r²SCAN+rVV10 predicts that the (110) surface of tetragonal CuScSe2 (space group I-42d, No. 122) has an E_surf of 0.55 J/m^2. r2SCAN predicts that the (13-41) surface of rhombohedral Li6AgCd2 (space group R-3m, No. 166) has an E_surf of 0.66 J/m^2.